Within r2SCAN+rVV10 on rescaled r2SCAN geometries, one N atom captured by the Si monovacancy in NiSi₂ (Fm3̄m, #225) (N next to 3 Si and 1 Ni) (remark: not checked against measurements) is found to have an interstitial N–vacancy binding energy without zero-point correction (positive = attractive) of 0.21 eV and a trapping energy of interstitial nitrogen at the vacancy (positive if trapping is favourable, including r2SCAN zero-point energy) of 0.21 eV.